First-principles data

[LDA] UAs [P63/mmc], started as wurtzite: density of states within about 0.2 eV of the Fermi level = 3.756 states/eV per atom, mean Fermi velocity = 0.630 10⁵ m/s, spin polarisation near the Fermi level = 87.88 %, largest spin moment on one atom = 2.101 μB, energy relative to the Pm-3m structure = 470.8 meV/atom [expt.: UAs (NaCl type, Fm-3m): ordered moment 1.92 μB (for U, type I phase, just above the 63 K moment-jump transition, neutron diffraction)]
[HSE06] NiCo3Ge3Si [#146]: volume = 11.6 Å³/atom